Calculated properties

Q: What does r2SCAN + transition-state theory with a kT/h prefactor give for a regular O atom near the interface of amorphous SiO2 on rutile SnO2(101) (0.3 Å into the rutile SnO2 from interface 1, total charge +1, reaction: O-H → H on another O, sought towards the channel's middle) (remark: one path at one site in one model; not checked against measurements)?
A: The log10 of the zero-point-corrected reverse rate per second (at 125 °C) is -0.2 and the log10 of the zero-point-corrected reverse rate per second (at 400 °C) is 5.4.